tetragonal (P42/nmc) ZrO2 with Lu on 6.25% of the cation sites and compensating vacancies on 1.56% of the O sites, clamped to the polar phase's (111) plane at 0% biaxial strain, in its own lowest orientation, one quasi-random Zr30Lu2O63 cell | HSE06 on r²SCAN+rVV10 geometries (remark: not checked against measurements) | energy of the highest filled state with respect to the polar Pca2_1 film's, with the anions as the alignment reference -0.10 eV | conduction band edge relative to that of the polar Pca21 film, with levels aligned at the anions 0.64 eV